Computed values

With HSE06, we obtain for interstitial Cl in amorphous InGaZnO4 (at a site where it rests at charge -1 as a chloride ion, with Cl bonded to Zn at 2.42 Å, In at 2.95 Å, In at 2.96 Å, Fermi level at the conduction band minimum, against ½Cl2) (remark: a learned potential made the glass; not checked against measurements; one site in one model) an energy required to form the defect in charge state -1 of -0.18 eV.
With optB88-vdW//rev-vdW-DF2, we obtain for adsorbed CHCHCHCCH on Ru(10-11) (remark: the same calculation in rev-vdW-DF2 missed its lab check) a formation energy (reference species: CH4(g), H2(g)) of 3.74 eV.
Calculations on atomic H adsorbate/Mo(111) system with r²SCAN+rVV10//rev-vdW-DF2 (remark: the same calculation in rev-vdW-DF2 missed its lab check) yield an E_f [reference species: H2(g)] of -0.68 eV.
With RPBE, we obtain for a monovacancy in Rh (metallic rhodium) (Fm-3m) (remark: the same calculation in r2SCAN missed its lab check on diffusion in compounds, but not in pure metals) a formation energy of 1.68 eV.